GGA-PBEsol gives the point defect Pb_Sb in half-Heusler titanium cobalt antimonide (substitution level 1/8) (remark: doubtful) a total spin magnetic moment of the cell of 0.349 μB and a largest on-site spin moment of 0.056 μB. TASK predicts that Sn substituting for As (site 2 of 2) in Ga2PAs (space group R3m) (1 in 8) (remark: doubtful: the moment doesn't fit the electron count, so bands are partly filled on this k-mesh) has a total spin magnetic moment of the cell of 0.556 μB and a largest on-site spin moment of 0.102 μB. GGA-PBE gives a neutral B vacancy in PbB2SnO6 (space group R-3) (40-atom cell) a total spin magnetic moment of the cell of 1 μB and a largest on-site spin moment of 0.198 μB. r²SCAN predicts that the point defect Ir_Nb in rhombohedral perovskite potassium metaniobate (substitution level 1/9) has a total spin magnetic moment of the cell of 2 μB and a largest on-site spin moment of 0.778 μB. DFT-LDA predicts that N substituting for O (site 2 of 2) in LaCrO3 (space group Pnma) (4.17% N) (remark: not the ground state) has a total spin magnetic moment of the cell of 22.95 μB and a largest on-site spin moment of 2.146 μB. rVV10 gives the neutral point defect V_S (site 2 of 2) in NiPS3 (nickel hexathiohypodiphosphate) (space group #12) (cell size N_atoms = 30) a total spin magnetic moment of the cell of 0.000 μB and a largest on-site spin moment of 1.165 μB. DFT-LDA predicts that the neutral point defect Te_W (next to 3 S and 3 Te) in W2SSeTe2 (space group #156) (cell size N_atoms = 24) (remark: doubtful) has a total spin magnetic moment of the cell of 0.185 μB and a largest on-site spin moment of 0.028 μB. RPBE gives the point defect K_Ba in Ba2HfZrO6 (space group #123) (25% K substitution) (remark: doubtful: the moment doesn't fit the electron count, so bands are partly filled on this k-mesh) a total spin magnetic moment of the cell of 0.674 μB and a largest on-site spin moment of 0.040 μB. GGA-PBEsol gives the neutral point defect V_Zn in zinc-blende ZnO (cell size N_atoms = 32) (remark: doubtful: the moment doesn't fit the electron count, so bands are partly filled on this k-mesh) a total spin magnetic moment of the cell of 1.127 μB and a largest on-site spin moment of 0.130 μB. GGA-PBEsol gives Cd substituting for In in a sheet of InGaSe2 (1 in 9) (remark: doubtful) a total spin magnetic moment of the cell of 0.500 μB and a largest on-site spin moment of 0.039 μB. r2SCAN+D3(BJ) predicts that the neutral point defect V_K (site 1 of 3) in K6Si2O7 (space group #14) (cell size N_atoms = 30) has a total spin magnetic moment of the cell of 1 μB and a largest on-site spin moment of 0.093 μB. GGA-PBEsol gives the neutral point defect P_i in AlIn3P4 (space group #215) (cell size N_atoms = 32) a total spin magnetic moment of the cell of 0.986 μB and a largest on-site spin moment of 0.177 μB.